Simulation summary

- Sc3CuAl3Ge2 [P-62m]: PET-OMAD-S (machine-learned potential) lowest optical phonon at the zone centre (negative if imaginary) 125.7 cm⁻¹
- PdNi2AgCu2 [Cmmm]: DFT-PBEsol (remark: without LO-TO splitting) highest zone-center phonon 302 cm⁻¹